DFT results

Formula, System, Theory, Remark, EB(Sn 3d5/2) − EB(substrate Sn 3d5/2) [eV]
"hydroxylated rutile SnO2(110) slab, 4.7 terminal OH and 4.7 μ-OH per nm²", "surface Sn atom (bonded to 5 O, and to O of the adsorbate; 1.9 Å below the adsorbate-free surface's top heavy atom) beside the adsorbed product of the step OH* + AcOH → OAc* + H2O, surface concentration Γ = 0.78 nm⁻²", HSE06 ΔSCF on r2SCAN+rVV10 geometries, "its lab check passed, but had no case like this; the product may have lower forms", 0.24